HSE06-D3(BJ)//r²SCAN+rVV10 predicts that the etch step (*Ge)SiH2(OH) → *GeH + SiH(OH)(g) (SiH(OH) leaving) on Ge(111), with one H on each top Ge atom (1.25 nm² cell) (remark: its k-points omit Γ, so the gap may be too wide; the saddle covers only part of the step) has a calculated E<sub>g</sub> of the thin slab at the TS, surface states included of 1.83 eV.
rev-vdW-DF2 predicts that Mo(CH2CHCH2)Cp(CO)2 adsorbed on Mo(111) (remark: this method missed its lab check on binding energies; some starts fell apart, so it may be short-lived) has a free energy of adsorption with harmonic vibrational contributions at 200 °C and 10 Pa of -3.42 eV, a free energy of adsorption with harmonic vibrational contributions at 300 °C and 10 Pa of -3.07 eV and a free energy of adsorption with harmonic vibrational contributions at 400 °C and 10 Pa of -2.73 eV.
PBEsol (partly with r²SCAN force constants) + T-matrix and Boltzmann transport gives P<sub>i</sub> in zinc-blende boron arsenide (defect charge +1, concentration 1e20 cm⁻³, carrier-phonon scattering not included) (remark: the same calculation in r2SCAN missed its lab check on dopants that give free carriers; from a small supercell, whose images affect the defect strongly) a phonon thermal conductivity degradation (T = 300 K) of 93 % and a defect-induced thermal resistivity at 300 K of 11 m K/kW.
DFT (PBEsol) gives in-plane diffusion of the O vacancy within the (110) twin boundary in monoclinic HfO<sub>2</sub> (Q = +2) (remark: the same calculation in r2SCAN missed its lab check; no finite-size charge correction) a diffusion barrier along [001] of 0.74 eV, a migration barrier in the plane, perpendicular to [001] of 0.85 eV and a minimum migration barrier over directions, relative to the bulk value of -0.03 eV.
RPBE on r²SCAN geometries predicts that Pd<sub>P</sub> in hexagonal molybdenum phosphide (P-6m2) (chemical-potential range limited by precipitation of the pure elements or by vacancies forming spontaneously, without other compounds as competing phases) (remark: not checked against measurements) has a defect formation energy of dissolved Pd, Mo-rich chemical potentials, bulk Pd reference of 1.72 eV and a defect formation energy of dissolved Pd, P-rich chemical potentials, bulk Pd reference of 2.97 eV.
DD-RSH-CAM gives Bi on In's site in InAl3As4 (P-43m) (an ordered alloy) (remark: spin-orbit coupling matters here, and is left out) a (2+/+) defect level above the top of the valence band of 0.65 eV, a (2+/+) defect level below the bottom of the conduction band of 1.61 eV, a (+/0) defect level above the top of the valence band of 1.13 eV and a (+/0) defect level below the bottom of the conduction band of 1.13 eV.
hybrid DFT (HSE06) predicts that Cr on Al's site in alpha-Al2O3 (R-3c) (charge +2, spin 1/2, about C1 symmetry, nucleus: O with 1 Cr at 1.68 Å and 3 Al at 1.99 to 2.23 Å, 1.68 Å from the atom with the most spin) has a ¹⁷O HFC principal value A<sub>ii</sub> (lowest in magnitude) of -2.66 MHz, a principal component of A(¹⁷O) with the second-largest magnitude of 7.09 MHz, an oxygen-17 hyperfine interaction tensor eigenvalue farthest from zero of 26.5 MHz and a core-polarization contribution to the ¹⁷O isotropic hyperfine coupling constant of -17.0 MHz.
DFT (r2SCAN) gives Br migration by the interstitial mechanism in Ni3Si (Pm-3m) (at rest Br takes a site of Si and pushes that atom out) (remark: not checked against measurements; the small cell strains the interstitial, raising its energy; the small cell strains the saddle, raising its energy; reaching this path from the most stable site may cost more) a migration barrier for 3D diffusion without ZPE correction of 0.72 eV and an activation barrier for 3D migration including zero-point vibrational energy of 0.72 eV.